Simulation summary

[r2SCAN+rVV10] Mg3SiTe in P63mc: density = 2.95 g/cm³, energy above competing phases = 37 meV/atom, cohesive energy = 3.05 eV/atom